Simulation summary

compound & space group & case & measured & theory & remark & result \\
\hline
cadmium indium telluride & Ama2, orthorhombic & - & - & PBE & - & formation energy from the elements -0.37 eV per atom \\
KCr3NbO9 & Pmn21 & - & - & r2SCAN & - & total magnetic moment per atom 0.43 μ_B/atom \\
potassium orthostannate & P-1, triclinic & (001) in-plane biaxial strain of -1% & unstrained K4SnO4 (P-1): density 3.12 g/cm³ & PBEsol & - & a-axis lattice constant 6.422 Å; cell parameter along the b axis 6.424 Å; lattice parameter c 9.848 Å; density ρ 3.170 g/cm3; mean NN distance 2.281 Å; distance from tin to the closest atom in its first coordination shell 1.969 Å \\
Co4Hf4Si7 & I4/mmm, tetragonal & +1% uniaxial strain parallel to [001] & - & PBEsol & - & avg. transverse strain ε_T -0.189 % \\
GaScN2 & P3m1, trigonal & - & - & PBEsol & - & density ρ 4.633 g/cm3; mean NN distance 1.984 Å; a-axis lattice constant 3.359 Å; lattice parameter c 5.235 Å; average nearest-neighbor distance at the 4-coordinate Sc site 2.060 Å \\
Ti2Fe4InAs & R-3m, rhombohedral & - & - & SCAN & - & atomic volume 12.5 Å³/atom \\
Al4TeSe2S & R3m & - & - & PET-MAD-S 1.6+D3(BJ) (machine-learned potential) & - & bulk modulus B_0 29 GPa \\
Al6P5As & Pm, monoclinic & - & - & PET-OMAD-S (machine-learned potential) & without LO-TO splitting & highest-frequency Γ mode without LO–TO splitting 432 cm^-1 \\
hexagonal La2O3 & P-3m1 & +1.5% biaxial strain in the (10-10) plane & - & WC & doubtful & electron effective mass 1.45 m_0 \\
indium arsenide & - & +2.25% shear deformation between [001] and [110] & - & GFN1-xTB (tight binding) & - & E_strained − E_unstrained 0.810 meV/atom; shearing stress (τ) 0.424 GPa \\
W4S3Se5 & P3m1, trigonal & (0001) in-plane biaxial strain of +2% & - & PBE+D3(BJ) & - & atomic volume 19.5 Å³/atom \\
scandium aluminate & I4/mcm, tetragonal & - & - & MACE-MPA-0 (machine-learned potential) & - & formation energy from the elements -3.22 eV per atom \\
wurtzite cadmium oxide & - & - & - & revPBE+D3(BJ) & doubtful & G_H 13.50 GPa; VRH-averaged elastic modulus E 38.61 GPa; elastic modulus C11 121.9 GPa; elastic modulus C12 95.95 GPa; elastic modulus C13 82.79 GPa; elastic modulus C33 90.94 GPa \\
Mg3SSe2 & P3m1, trigonal & -0.5% uniaxial strain parallel to [11-20] & - & PBE & - & lowest zone-center optical phonon frequency (negative if imaginary) 48.98 cm^-1; average high-frequency dielectric constant 4.450 \\
Zr2Ag & I4/mmm, tetragonal & - & - & PET-MAD-S 1.6 (machine-learned potential) & - & lowest zone-center optical phonon frequency (negative if imaginary) 120.1 cm^-1 \\
Sc3AlN4 & Cmmm, orthorhombic & - & - & PW91 & - & computed E_g (direct) 0.337 eV \\
Mg5In2 & C2/m, monoclinic & +3% biaxial strain parallel to (100), zero out-of-plane strain & - & PBE & - & DOS within ~0.4 eV of E_F 0.374 states/eV per atom \\
Si4GeC3 & P-43m, cubic & (110) in-plane biaxial strain of -3% & - & LDA & - & DOS within ~0.2 eV of E_F 0.115 states/eV per atom \\
Ru5Rh & Pmm2, orthorhombic & (001) in-plane biaxial strain of -1% & - & PET-OMat-S (machine-learned potential) & - & E_strained − E_unstrained 5.287 meV/atom; mean in-plane stress (negative in compression) -6.307 GPa \\
Hf3ZrS8 & Amm2, orthorhombic & - & - & PBE & doubtful: it includes the strain energy of another functional's geometry & formation energy from the elements -1.37 eV per atom \\
titanium dioxide(B) & C2/m, monoclinic & +2.4% biaxial strain parallel to (010), zero out-of-plane strain & unstrained TiO2 (anatase, I41/amd): hole mass 0.8 m_e (298 K) & optB88-vdW & doubtful & harmonic mean of the directional hole effective masses 4.227 m_0 \\
Fe3CoB2 & Fmm2, orthorhombic & +1.6% biaxial strain parallel to (010), zero out-of-plane strain & - & PET-OMat-S (machine-learned potential) & - & E_strained − E_unstrained 7.428 meV/atom; mean in-plane stress (negative in compression) 7.978 GPa \\
33R-silicon carbide & R3m, rhombohedral & -2% uniaxial strain parallel to [1-100] & unstrained SiC (33R, R3m): band gap 3.0 eV (indirect, exciton energy gap, free-exciton binding energy not added, low temperature, optical absorption and luminescence) & LDA & - & computed bandgap 1.64 eV \\
Li7TaO6 & R3 & +1.5% biaxial strain in the (0001) plane, other dimensions held & - & PBE & - & mean NN distance 1.960 Å; distance from tantalum to the closest atom in its first coordination shell 2.002 Å; maximum distance from Ta to its first-shell neighbors 2.058 Å \\
Ga6Al2TeSe7 & P3m1 & - & - & r²SCAN+D3(BJ) & - & atomic volume 25.3 Å³/atom \\
hexagonal lithium phosphide & - & (0001) in-plane biaxial strain of +2% & - & CHGNet 0.3.0 (machine-learned potential) & - & E_strained − E_unstrained 3.240 meV/atom; mean in-plane stress (negative in compression) 1.765 GPa \\
NbMnB4 & Pmmm, orthorhombic & - & - & MACE-MPA-0 (machine-learned potential) & - & G_H 162.6 GPa; VRH-averaged elastic modulus E 387.6 GPa \\
gallium nitride & P63/mmc, hexagonal & lattice parameters set to AlN values & unstrained GaN (P63mc): electronic permittivity 5.3; unstrained GaN (wurtzite, P63mc): refractive index 2.33 (visible range) & PBE & - & average high-frequency dielectric constant 5.948; zero-frequency electronic refractive index (directional average) 2.439; linear birefringence (e-ray index minus o-ray index) 0.117 \\
Ga4Te2SeS & P3m1, trigonal & P3m1 configuration, 12% heteroatomic pairs & - & LDA & - & atomic volume 25.4 Å³/atom \\
tungsten disulfide & P63/mmc, hexagonal & +3% uniaxial strain parallel to [11-20] & unstrained WS2 (2H, P63/mmc): band gap 1.4 eV (bulk, indirect) & PBE+D3(BJ) & - & computed bandgap 0.87 eV \\
Y2AuO4 & I4/mmm, tetragonal & - & - & r2SCAN & doubtful: it includes the strain energy of another functional's geometry & formation energy from the elements -2.60 eV per atom \\
NiPdGeSi & Pm & - & - & PBEsol & - & formation energy from the elements -0.47 eV per atom \\